First-principles data

crystal & system & method & remark & C_Q(⁷¹Ga) [MHz] \\
\hline
amorphous InGaZnO$_4$ with a low mass density of 5.53 g cm⁻³ & Ga atom (bonded to 4 O; to 5 O without the defect; 2.24 Å from the defect) at an O vacancy holding one H (charge -1; as H on metal; the missing O was bonded to 1 Ga and 3 Zn; nearest metals Zn at 2.0 Å, Ga at 2.2 Å, Zn at 2.5 Å, Zn at 2.5 Å and Zn at 2.7 Å) & HSE06 on r²SCAN geometries & such values missed their lab check; a learned potential made the glass; it may ionize in a larger cell; metals trap two of the electrons, and in HSE06 such forms are almost never as stable as charge +1 & 44.3 \\